Calculated properties

| crystal | symmetry | system | theory | remark | result |
|---|---|---|---|---|---|
| Ruddlesden-Popper Sr3Ti2O7 | - | (001) film at +0.5% biaxial strain, space group I4/mmm | DFT-LDA | not checked against measurements | strain energy E_strain relative to the zero-stress cell 7.7 meV per formula unit; average in-plane normal stress (positive in tension) 1.7 GPa |
| cubic cerium(IV) oxide | - | C(i) | r2SCAN meta-GGA | this charge state isn't settled | nearest-neighbour C–O distance, charge state +4 1.28 angstrom; nearest-neighbour C–O distance, charge state +3 1.29 angstrom; nearest-neighbour C–O distance, charge state 0 1.38 angstrom |
| reaction HI* + O* → OH* + I* on Al-terminated γ-TiAl(110) | - | - | r2SCAN+rVV10//rev-vdW-DF2 | the same calculation in rev-vdW-DF2 missed its lab check; the slab's lower magnetic state isn't used | ETS − EIS, with the reactants adsorbed separately as the initial state 0.09 eV |
| bare tungsten(110) | - | H2O adsorbed on a full inhibitor layer of 3-hexyne (bound by hexyne → C6H9* + ½ H2; 3.4 per nm²), in-plane cell area 1.48 nm² | transition-state theory on r2SCAN+rVV10 | this method missed its lab check on layers' densities and losses | 150 °C rate constant for desorption as the intact molecule, as log10(k/s⁻¹) 12.6 |
| Rh | Fm-3m | cleavage through a sheet of Si on Rh sites in the (111) plane, 4.0 Si per nm² or 1 per 4 primitive cells of the plane, neutral cell, cut between atomic planes 2.19 Å apart, with Si on the relaxed surface after cleaving | r2SCAN meta-GGA | - | partial charge on silicon from Bader analysis 0.60 e; minimum Si-Rh distance 2.533 angstrom; Si height above the topmost host atom -0.11 angstrom |
| H-terminated Ge(100)-(2×1) (one H per dimer atom) | - | etch step (*Ge)2(*GeH)GeH + HF(g) + HF(g) → (*Ge)2(*GeH)GeF + HF(g) + H2(g) (HF replacing H, with a second HF as the proton's relay), A_cell = 1.28 nm² | r2SCAN+rVV10 | this method missed its lab check on barriers | activation energy from the adsorbed state 1.12 eV; transition-state energy relative to the separated reactants 0.50 eV; reverse barrier height measured from the adsorbed product state 1.48 eV |
| gas-phase reaction Zr(NMe2)3(OSiH3) → Zr(NMe2)3 + OSiH3 | - | - | a collision-limit estimate on ωB97M-V//PBE0-D3(BJ) | not checked against measurements | maximum possible log10 k∞ at 200 °C, k∞ in s⁻¹ -44.1; maximum possible log10 k∞ at 300 °C, k∞ in s⁻¹ -33.1; maximum possible log10 k∞ at 400 °C, k∞ in s⁻¹ -25.3 |
| thermal ALD of TaSi2 on Si-terminated TaSi2(10-12) from Ta(CH3)3Cl2, then Si3H8 | - | doses: 10 Pa for 2 s then 100 Pa for 10 s, with 5 s purges | a mean-field microkinetic model on r2SCAN+rVV10//rev-vdW-DF2 (worse than guessing on published processes) | this model missed its lab check; the model has no sink for the precursor's carbon, so any that stays limits growth; saturation is unsure, as dense layers rebuild the surface; no growth of TaSi2, with solid SiC favoured; that may be false, as this functional puts deposition too far uphill; not yet steady | net Si atom uptake per ALD cycle at 100 °C 0.020 atoms/nm²; net Ta atom uptake per ALD cycle at 100 °C 0.0099 atoms/nm²; net Si atom uptake per ALD cycle at 300 °C 0.00 atoms/nm²; net Ta atom uptake per ALD cycle at 300 °C 0.00 atoms/nm²; net Si atom uptake per ALD cycle at 400 °C 0.00 atoms/nm²; net Ta atom uptake per ALD cycle at 400 °C 0.00 atoms/nm² |